Calculated properties

Task: estimate the GGA-PBEsol result for antimony substituting for copper in T′-phase La2CuO4 (substituted fraction x = 1/5).
Answer: substitution energy E_sub -0.72 eV

Q: What does GGA-PBEsol give for cobalt substituting for boron in zinc-blende BAs (substituted fraction x = 1/27) (remark: doubtful)?
A: The substitution energy E_sub is 1.88 eV.

Task: estimate the r²SCAN+SOC result for niobium substituting for tantalum (site 2 of 2) in Ta3W4Mo [P4/mmm, #123] (substituted fraction x = 1/12) (remark: doubtful: it includes the strain energy of another functional's geometry).
Answer: substitution energy E_sub 0.17 eV

Task: estimate the PET-MAD-S 1.6+D3(BJ) (machine-learned potential) result for iodine substituting for tellurium in W4SSe6Te [P3m1, #156] (substituted fraction x = 1/4).
Answer: substitution energy E_sub 0.78 eV

Task: estimate the r²SCAN result for Se substituting for P in BaIrP [P213] (1 in 8).
Answer: substitution energy E_sub 0.28 eV

Q: What does GGA-PBEsol give for scandium substituting for tin in stannite Cu2CdSnSe4 (substituted fraction x = 1/4)?
A: The substitution energy E_sub is -2.24 eV.

Task: estimate the HSE result for selenium substituting for tellurium in Y6ZnTe2 [P-62m, #189] (substituted fraction x = 1/6).
Answer: substitution energy E_sub -0.04 eV

Task: estimate the r²SCAN+rVV10 result for Co substituting for Cu (site 4 of 4) in Mo3Cu4Al4 [Cm] (1 in 12).
Answer: substitution energy E_sub 0.09 eV